M05-2X run on ZnPbHg₂SeTe₃ (Pmm2, no. 25) finished: calculated direct gap E_g,dir = 3.138 eV
DFT-HSE06 run on BaAcGaO₄ (I4mm, no. 107) finished: calculated direct gap E_g,dir = 4.652 eV